Computed values

non-crystalline InGaZnO4 formed by cooling at 270 kelvin per picosecond, 24 Ga atoms, defect-free, quenched sample 6 | r2SCAN meta-GGA (remark: not checked against measurements; a learned potential made the glass) | one-sigma scatter of initial-state 1s BE shifts among Ga atoms 0.17 eV | minimum initial-state Ga 1s binding energy shift relative to the mean -0.27 eV | most positive initial-state Ga 1s chemical shift from the average binding energy of these gallium atoms 0.37 eV